Calculated properties

With r2SCAN meta-GGA, we obtain for the bound I–vacancy pair, with the vacancy on the Ta site, in CTa (space group No. 225) (I coordinated by 6 C) a lowest of the three local vibrational mode energies of I (host atoms fixed) of 22 meV, an intermediate ħω of the three localized I modes in a rigid host lattice of 22 meV and a highest vibrational mode energy ħω of I (host atoms fixed) of 22 meV.

With optB88-vdW//rev-vdW-DF2, we obtain for the reaction MoBr* → Mo* + Br* on Mo/Si-terminated tetragonal MoSi2(110) (remark: this method puts whole depositions too far uphill) a reaction energy E_rxn, non-interacting separate adsorbates of 0.63 eV.

Calculations on Cu(P(CH3)3)(acac) adsorbed on Al-terminated θ-CuAl2(001) precovered with 10.9 Al per nm² (1.83 nm² cell, acac: acetylacetonate) with RPBE//rev-vdW-DF2 (remark: the same calculation in rev-vdW-DF2 missed its lab check on clean surfaces; the surface itself rearranges; an adsorbed state may be short-lived; it may split as it lands; a bond is so stretched that an adsorbate may be little more than its pieces; the clean surface was searched harder than the layer; it binds differently on the clean surface) yield an adsorption energy difference from the bare surface (positive if weaker) of 0.68 eV.

Calculations on an In atom (neighbours O at 2.14, 2.15, 2.25 and 2.43 Å; nearest metal Zn at 2.86 Å; 3.22 Å from the defect) with the most spin in its sphere at an O vacancy holding one H (charge 0; as H on metal; the missing O was bonded to 2 In and 2 Zn; nearest metals Zn at 1.7 Å, Zn at 1.8 Å, Ga at 2.7 Å, In at 2.7 Å and Ga at 3.3 Å) in amorphous InGaZnO4 (cooled at 270 K/ps) with r2SCAN meta-GGA (remark: not checked against measurements; a learned potential made the glass; it may ionize in a larger cell; this method's Ga and In couplings were 30 to 70% too small in two measured radicals; the isotropic part lacks core polarization; this form is never the stable one in HSE06) yield an isotropic part of the ¹¹⁵In hyperfine tensor of 6646 MHz, a principal hyperfine parameter Aii of ¹¹⁵In (smallest in magnitude) of 6590 MHz, an intermediate-magnitude principal value of the ¹¹⁵In hyperfine tensor of 6600 MHz and a largest-magnitude principal value of the ¹¹⁵In hyperfine tensor of 6747 MHz.

With r2SCAN on r2SCAN+rVV10 geometries, we obtain for a Co atom (in a molecule with no bond to the surface; bonded to 7 C) of intact adsorbed CoCp(CO)2 on hydroxyl-terminated α-Al₂O₃(0001) at a bridging OH coverage of 15.3 nm⁻² (0.73 nm⁻² coverage) a Bader atomic charge q(Co) in the electronic ground state of 0.57 e, a Bader charge on core-ionised Co, counting the hole's positive charge of 0.48 e and an adsorbate's uptake of Bader electrons in response to core ionisation (overstates the charge transfer) of 0.08.

With RPBE//r2SCAN+rVV10, we obtain for the removal of one surface atom as H2O(g) on (0001)-oriented α-quartz SiO₂ taken from a bare surface of siloxane bridges to a loading of 7.0 adsorbed HCl per nm² (1.44 nm² surface cell) (remark: not checked against measurements; a rebuilt layer, which a real surface needn't reach; an upper bound) an energy required for removal at the least strongly held site found, any ligands being taken from the surface of 0.64 eV.

Calculations on cation-codoped polar orthorhombic HfO₂ containing Y (6.25% of cation sites) and Ta (6.25% of cation sites) (uniform cation-plane-crossing switching path through Pbcm (oxygen crosses), (001) film, ε_biax = +2%, one quasirandom Hf₂₈Y₂Ta₂O₆₄ cell) with HSE06 on r2SCAN+rVV10 geometries yield a calculated Eg (at the transition state) of 5.06 eV.

With r2SCAN with semicore states, we obtain for a Ga atom (bonded to 5 O at 1.91 to 1.95 Å) in amorphous 2:3:1 indium-gallium-zinc oxide (quenched structure 5, no defects) (remark: such values missed their lab check; a learned potential made the glass) a quadrupole interaction constant C_Q of the ⁷¹Ga nucleus of 12.7 MHz.

With r2SCAN on HSE06 geometries, we obtain for Na on Al's site in wurtzite AlN (space group P63mc) (charge +2, spin 1, about C3v symmetry, nucleus: N with 4 Al at 1.86 to 1.90 Å, 2.86 Å from the atom with the most spin, mean of 6 alike) (remark: the ground state is unsure; may be spin-contaminated) a ¹⁴N NQCC of 0.18 MHz and a N↑ − N↓ in the atom's Voronoi cell of 0.059 electrons.

Calculations on the removal of one surface atom as Ti(g) on rearranged form of bare C54-TiSi2(001), after adsorbing 5.1 S per nm² (1.57 nm² cell) with r2SCAN+rVV10 (remark: not checked against measurements; a rebuilt layer, which a real surface needn't reach; an upper bound) yield an energy required for removal at the least strongly held site found, any ligands being taken from the surface of 6.58 eV.

Calculations on the gas-phase dissociation GaMe2(NMe3) → GaMe2 + NMe3 with CCSD(T)//ωB97X-D3(BJ) (remark: not checked against measurements) yield a dissociation energy at 0 K of 0.86 eV.

Calculations on an ordered monolayer of the phosphonic acid C12H11O3P (R-PO(OH)2 → RPO3H* + ½ H2, R = biphenyl-4-yl) on bare Ir(111) surface (4.49 molecules/nm², 2 per cell) with r2SCAN+rVV10 on rev-vdW-DF2 geometries (remark: this kind of calculation missed its lab check; such changes were mostly too negative) yield a WF shift vs. uncoated substrate of -2.79 eV.